{"compound": "a-SiO₂ (4.1 OH/nm²)", "system": "surface O atom (bonded to 2 Si, and to Al of the adsorbate; 1.0 Å below the adsorbate-free surface's top heavy atom) beside reacted AlHMe2 (split into C2H6Al (on O) and H (on Si)), adsorbed at a surface density of 0.69 × 10¹⁴ per cm²", "method": "r2SCAN+rVV10", "remark": "one small patch, and a learned potential made the glass; the surface is metastable, as it has a lower form; other products may be lower", "distance from O to its nearest bonded Si neighbour [angstrom]": 1.68, "length of the longest oxygen–silicon bond [angstrom]": 1.70, "O–Al bond length to the adsorbate [angstrom]": 2.09}